one Cs atom on free-standing monolayer h-BN with a six-atom hole (one ring) by r2SCAN+rVV10 (remark: this method missed its lab check) → E_ads at the most favorable site, referenced to the isolated atom, positive for binding 3.28 eV, penetration transition-state energy vs. free atom -3.03 eV, ΔE at the most stable site vs. bulk Cs -2.50 eV, energy relative to bulk Cs at the transition state for passing through -2.25 eV, energy relative to an adatom on the pristine sheet at its deepest site -3.00 eV, energy relative to an adatom on the pristine sheet at the transition state for passing through -2.75 eV
Al(111) (clean surface), C atom (bonded to 3 H and N; one of 6 alike) of intact adsorbed ZrCp(NMe2)3, 0.91 nm⁻² coverage by RPBE ΔSCF on r2SCAN+rVV10 geometries (remark: not checked against measurements; partly dissociated, with a bond stretched by over 18%; the hole is probably overscreened in this small cell) → C 1s binding energy plus the adsorbate-free surface's work function, minus the 1s binding energy of C bonded to 3 H and N in gas-phase ZrCp(NMe2)3 -1.05 eV
vapor-phase conversion of MoI4 to Mo(N(CH3)2)I3 by protonolysis with HN(CH3)2 (byproduct HI) by PW6B95-D3(BJ)//ωB97X-D3(BJ) (remark: the same calculation in ωB97M-V missed its lab check on activation energies) → activation enthalpy ΔH‡ at 298 K for the triplet pathway from isolated reactants 39.5 kJ mol⁻¹
H_i defect in amorphous In-Mg oxide, cation ratio In:Mg = 5:1, averaged over sites by HISS (remark: a learned potential made the glass; not checked against measurements) → lowest one-hop O–O proton transfer barrier, q = +1 0.69 eV
monoclinic hafnium oxide, aluminum atom occupying a hafnium lattice site complexed with a silicon atom occupying a hafnium lattice site, charge 0, spin 1/2, about C1 symmetry, nucleus: O with 4 Hf at 2.14 to 2.32 Å, 2.49 Å from the atom with the most spin by HSE06 (remark: a lower, rearranged state exists) → spin-up minus spin-down p occupation in the atom's PAW sphere 0.035 electrons
surface reaction AlH2Br* → AlH2* + Br* on aluminum-terminated D023-ZrAl3(110) by rev-vdW-DF2 (remark: this method puts whole depositions too far uphill) → reaction energy for separately adsorbed reactants and products 0.09 eV
gas-phase abstraction step [Ir(EtCp)(CO)2] + NH2 → [Ir(cyclo[C(CHCH3)CHCHCHCH])(CO)2] + NH3 by ωB97X-D3(BJ) → C–H interatomic distance for the bond that reacts in the first reactant 1.10 angstrom, Mayer bond order (MBO) of the reactive C–H bond in the first reactant 0.94, Hirshfeld partial charge on the Ir atom of the first reactant 0.04 e, Hirshfeld charge of the reaction-site C atom in the first reactant -0.07 e
amorphous phase of In-Ga-Zn-O with 2:1:2 cation stoichiometry, O atom (bonded to 2 In and 2 Zn at 1.97 to 2.30 Å), no defects, quench #5 by r2SCAN (remark: such values missed their lab check; a learned potential made the glass) → ¹⁷O C_Q -1.51 MHz, quadrupole asymmetry parameter η 0.43
amorphous indium gallium oxide with an atomic In:Ga ratio of 3:1, H atom (neighbours In at 1.80 Å (which has 4 O), In at 2.04 Å (5 O); nearest O at 2.54 and 2.55 Å) at interstitial H (charge -1; as H on metal; nearest metals In at 1.8 Å, In at 2.0 Å, Ga at 2.9 Å, In at 3.1 Å and In at 3.3 Å) by r2SCAN (remark: such values missed their lab check, which had only other elements; a learned potential made the glass; usually not the lowest form at this charge) → ²H quadrupole coupling C_Q (eQV_zz/h) 0.044 MHz, quadrupole asymmetry parameter η 0.56
am-Ga2O3, O atom (neighbours Ga at 1.79 Å (which has 4 O), Ga at 1.88 Å (5 O), Ga at 1.92 Å (6 O)), quenched sample no. 5, free of defects, convolved with a 1 eV broadening function, energies calibrated on the observed peak of ZnO by r2SCAN with half a core hole (remark: not checked against measurements; a learned potential made the glass) → maximum cross-section σ_max of the 1st of 3 O K-edge absorption peaks 1.34 Mb, O K-edge XAS peak cross-section (peak 2 of 3) 1.05 Mb, O K-edge XANES peak cross-section (peak 3 of 3) 0.97 Mb
hafnium silicate [I41/amd], cobalt atom occupying a hafnium lattice site, charge +1, spin 3, about C1 symmetry, nucleus: Hf with 8 O at 2.07 to 2.28 Å, 3.87 Å from the atom with the most spin by HSE06 (remark: a lower, rearranged state exists; the ground state is unsure) → ∫(ρ↑ − ρ↓) dV over the atom's Voronoi cell -0.011 electrons, s-orbital spin population in the atom's PAW sphere -0.001 electrons, spin-up minus spin-down p occupation in the atom's PAW sphere -0.001 electrons, d-projected spin magnetization within the atom's PAW sphere -0.011 electrons
TiSi2O6 in non-crystalline form, one Cl2 molecule, at one cell's bottleneck, in a ring of 2 Ti, 4 Si and 6 O atoms, centred 2.27 Å from the nearest atom of the undisturbed glass, closest contact Cl to O 2.69 Å by rev-vdW-DF2 on r2SCAN+rVV10 geometries (remark: not checked against measurements; a learned potential made the glass; bonds of the glass change; for the intact gas, which may also react with the glass) → ETS − E_gas for permeation (TS: highest point of the easiest path through the glass, gas: free-gas reference state) 1.40 eV, overall diffusion barrier along the optimal minimum-energy path (MEP) through the glass, referenced to the lowest-energy site 1.91 eV